compound & space group & system & theory & remark & result \\
\hline
Ca2Zn4In3Ga & P-4m2 & neutral Ca-on-In antisite (5-fold site), 30-atom cell & GGA-PBEsol & - & average DOS within approximately ±0.4 eV of the Fermi level 0.355 states/eV per atom \\
BiRhF$_6$ & R$\bar{3}$ & $\mathrm{Pt_{Rh}}$ defect, 1/4 substitution & r²SCAN & - & ΔE$_{sub}$ 2.24 eV \\
Sr2HfSnO6 & P21/c & Sc substituting for Hf, 1 in 4 & r²SCAN+rVV10 & - & ΔE$_{sub}$ 3.09 eV \\
Au4CuGa2 & Pbam & neutral Au vacancy (13-fold site), 28-atom cell, from the pure elements & HSE06 & doubtful: it includes the strain energy of another functional's geometry & E$_{form}$ 0.60 eV \\
NaCl-type neptunium antimonide & - & - & PBEsol+D3(BJ)-ATM & doubtful: it includes the strain energy of another functional's geometry & formation energy from the elements 0.32 eV/atom \\
V$_2$AlN & P6$_3$/mmc & - & PET-OMat-S (machine-learned potential) & - & formation energy from the elements -0.81 eV/atom \\
Sc2As & P-62m & - & r²SCAN+rVV10 & - & average DOS within approximately ±0.2 eV of the Fermi level 1.060 states/eV per atom \\
WRh & P4/mmm & (110) surface, 7.7 Å film & PBEsol+DMFT & - & max. long-lived d moment (PM state) 0.086 Bohr magnetons; largest equal-time local magnetic moment of any d shell 1.274 Bohr magnetons; mass enhancement factor 1.057 \\
W$_2$C (tungsten semicarbide) & P$\bar{3}$1m & $\mathrm{Mg_{W}}$ defect, 1/18 substitution & r²SCAN & - & ΔE$_{sub}$ -0.05 eV \\
filled skutterudite SrRu$_4$Sb$_{12}$ & - & $\mathrm{As_{Sb}}$ defect, 1/24 substitution & HSE06 & - & average DOS within approximately ±0.4 eV of the Fermi level 0.468 states/eV per atom \\
Ba$_2$TiSnO$_6$ & Fm$\bar{3}$m & $\mathrm{N_{O}}$ defect, 1/24 substitution & RS-DDH & - & total magnetic moment per cell 1 Bohr magnetons; maximum site-projected spin moment 0.582 Bohr magnetons \\
VAlF$_5$ (001) surface & Immm & slab thickness = 7.6 Å & r²SCAN & - & surface formation energy 1.05 J/m² \\
TiSnPtS6 & R3 & - & HSEsol & - & electron effective mass m* 1.13 m_e \\
Nb4VSn2 & R-3m & - & GGA-PBEsol & - & net spin moment 0.12 μB/atom \\
La$_3$Rh$_2$In$_3$ & P$\bar{6}$2m & - & vdW-DF-cx & doubtful: it includes the strain energy of another functional's geometry & formation energy from the elements -0.62 eV/atom \\
Cu$_7$Al & Fm$\bar{3}$m & $\mathrm{H_{i}}^{0}$ defect, supercell of 32 atoms, under aluminum-rich conditions & r²SCAN & - & E$_{form}$ 0.49 eV \\
Ta$_5$Fe & P4/mmm & - & SevenNet-l3i5 (machine-learned potential) & - & bulk modulus 221 GPa \\
Ti$_2$Co$_3$Ir$_2$Pt & C2/m & - & SOGGA & - & volume 12.7 Å^3/atom \\
Li$_3$Ba$_2$TaN$_4$ (001) surface & C2/c & slab thickness = 9.6 Å & r²SCAN & - & surface formation energy 0.86 J/m² \\
Mn$_2$BiTe & P$\bar{6}$m2 & - & GGA-PBEsol & - & a-axis lattice constant 4.161 angstrom; c-axis lattice parameter 5.626 angstrom \\
Hf3TaS2Se6 & P2/m & - & r²SCAN+D3(BJ) & - & bulk modulus 37 GPa \\
Ga$_6$P$_5$Sb & Cm & - & HISS & - & calculated lowest direct bandgap 1.720 eV \\
YRu$_2$Ga$_2$B & P4/mmm & $\mathrm{Pt_{Ru}}$ defect, 1/8 substitution & PET-OMat-S (machine-learned potential) & - & ΔE$_{sub}$ 0.04 eV \\
Fe$_3$B (triiron boride) & Pnma & (010) face, slab thickness = 6.5 Å & r²SCAN & - & work function φ 3.74 eV \\
RuCu4Al5 & Cm & neutral Cu vacancy (next to 6 Al, 3 Cu and 1 Ru), 30-atom cell, from the pure elements & HSE06 & doubtful: it includes the strain energy of another functional's geometry & E$_{form}$ 1.46 eV \\
Pd$_2$P (111) surface & Fm$\bar{3}$m & slab thickness = 13.0 Å & GGA-PBEsol & - & work function φ 4.43 eV \\
In$_5$GaSe$_4$S$_2$ & P3m1 & $\mathrm{Va_{S}}^{0}$ defect (site 2 of 2), supercell size: 36 atoms & HSE06+D3(BJ) & - & calculated maximum gap around the Fermi energy 1.058 eV; calculated gap between the highest occupied and lowest unoccupied levels 1.058 eV \\
ordered In$_{0.5}$Ga$_{0.5}$Se & C2/m & - & r²SCAN+D3(BJ) & - & volume 27.2 Å^3/atom \\
AuCu$_2$Zn & I4/mmm & $\mathrm{Ga_{Au}}$ defect, 1/8 substitution & GGA-PBEsol & - & ΔE$_{sub}$ 0.07 eV \\
Ga$_4$Al$_3$P$_4$As$_3$ & Cm & $\mathrm{P_{As}}^{0}$ defect (next to 2 Al and 2 Ga), supercell size: 42 atoms & HSEsol & - & calculated maximum gap around the Fermi energy 2.054 eV; calculated gap between the highest occupied and lowest unoccupied levels 2.054 eV \\
BaHfSe3 & Cmcm & (001) surface, 5.2 Å film & BEEF-vdW & - & CBM depth below vacuum 3.60 eV \\
CaZn$_2$P$_2$ (10$\bar{1}$1) surface & P$\bar{3}$m1 & slab thickness = 6.1 Å & HSE06@PBE & - & CBM depth below vacuum 3.58 eV \\